Within PBE, Al5Ga7C3 (P1) (remark: doubtful) is found to have a ΔH_mix relative to Ga4C (R-3m) and Al4C (R-3m) of -0.706 meV/atom.